With GGA-PBEsol, we obtain for a (201)-oriented V-phase Sc2AlSi2 surface a surface energy of 1.48 J/m².

Calculations on the (100) face of Pb2In2S5 (lead indium sulfide) (C2/m) with r²SCAN yield a surface energy of 0.23 J/m².